compound & case & functional & remark & result \\
\hline
amorphous InGaZnO4 generated with a cooling rate of 3 K/ps & metal atom (of those within 4 Å) whose 1s level changes most at an O vacancy (charge +2) & HSE06 on r²SCAN geometries & such values missed their lab check, which had only other elements; a learned potential made the glass; some sites include a lasting rearrangement of the glass & size of the quadrupole coupling C_Q of ¹¹⁵In (mean over 11 sites where that is In) 275 MHz; size of the quadrupole coupling C_Q of ¹¹⁵In (lowest of 11 sites where that is In) 101 MHz; size of the quadrupole coupling C_Q of ¹¹⁵In (highest of 11 sites where that is In) 502 MHz; scatter (1σ) of the size of the quadrupole coupling C_Q of ¹¹⁵In (over 11 sites where that is In) 117 MHz; size of the quadrupole coupling C_Q of ¹¹⁵In (mean over the 3 sites where it's bonded to 4 O) 268 MHz; size of the quadrupole coupling C_Q of ¹¹⁵In (mean over the 6 sites where it's bonded to 5 O) 274 MHz \\
amorphous InGaZnO_x (In/Ga/Zn molar ratio 5/1/3) & nearest metal to an H on metal at an O vacancy holding two H (charge 0) & LAK on r²SCAN geometries & such values missed their lab check, which had only other elements; a learned potential made the glass; some sites include a lasting rearrangement of the glass & size of the quadrupole coupling C_Q of ¹¹⁵In (mean over 6 sites where that is In) 282 MHz; size of the quadrupole coupling C_Q of ¹¹⁵In (lowest of 6 sites where that is In) 180 MHz; size of the quadrupole coupling C_Q of ¹¹⁵In (highest of 6 sites where that is In) 437 MHz; scatter (1σ) of the size of the quadrupole coupling C_Q of ¹¹⁵In (over 6 sites where that is In) 103 MHz \\
In-Ga-O in the amorphous phase (In:Ga at. ratio 3:1) & metal with a share of the trapped electrons at an O vacancy (charge 0) & DFT (r2SCAN) & such values missed their lab check, which had only other elements; a learned potential made the glass; some sites may ionize in a larger cell; some sites aren't minima in HSE06; some sites include a lasting rearrangement of the glass & size of the quadrupole coupling C_Q of ¹¹⁵In (mean over 16 sites where that is In) 233 MHz; size of the quadrupole coupling C_Q of ¹¹⁵In (lowest of 16 sites where that is In) 111 MHz; size of the quadrupole coupling C_Q of ¹¹⁵In (highest of 16 sites where that is In) 392 MHz; scatter (1σ) of the size of the quadrupole coupling C_Q of ¹¹⁵In (over 16 sites where that is In) 72 MHz; size of the quadrupole coupling C_Q of ¹¹⁵In (mean over the 3 sites where it's bonded to 3 O) 329 MHz; size of the quadrupole coupling C_Q of ¹¹⁵In (mean over the 8 sites where it's bonded to 4 O) 226 MHz \\
amorphous InGaZnO_x (In/Ga/Zn molar ratio 2/1/1) & metal with a share of the trapped electrons at interstitial H (charge -1; with two electrons trapped on metals) & HSE06 on r²SCAN geometries & such values missed their lab check, which had only other elements; a learned potential made the glass; most sites may ionize in a larger cell; some sites aren't minima in HSE06; most sites include a lasting rearrangement of the glass; most sites are probably less stable than at charge +1 & size of the quadrupole coupling C_Q of ¹¹⁵In (mean over the 7 sites where it's bonded to 5 O) 257 MHz \\
amorphous InGaZnO_x (In/Ga/Zn molar ratio 4/2/3) & metal with a share of the trapped electrons at interstitial H (charge -1; with two electrons trapped on metals) & HSE06 on r²SCAN geometries & such values missed their lab check, which had only other elements; a learned potential made the glass; most sites may ionize in a larger cell; some sites include a lasting rearrangement of the glass; most sites are probably less stable than at charge +1 & size of the quadrupole coupling C_Q of ¹¹⁵In (mean over 28 sites where that is In) 276 MHz; size of the quadrupole coupling C_Q of ¹¹⁵In (lowest of 28 sites where that is In) 82 MHz; size of the quadrupole coupling C_Q of ¹¹⁵In (highest of 28 sites where that is In) 444 MHz; scatter (1σ) of the size of the quadrupole coupling C_Q of ¹¹⁵In (over 28 sites where that is In) 100 MHz; size of the quadrupole coupling C_Q of ¹¹⁵In (mean over the 8 sites where it's bonded to 3 O) 352 MHz; size of the quadrupole coupling C_Q of ¹¹⁵In (mean over the 15 sites where it's bonded to 4 O) 277 MHz \\
amorphous InGaZnO_x (In/Ga/Zn molar ratio 3/1/2) & metal with a share of the trapped electrons at an O vacancy (charge 0) & LAK on r²SCAN geometries & such values missed their lab check, which had only other elements; a learned potential made the glass; some sites may ionize in a larger cell; some sites include a lasting rearrangement of the glass & size of the quadrupole coupling C_Q of ¹¹⁵In (mean over the 7 sites where it's bonded to 5 O) 156 MHz \\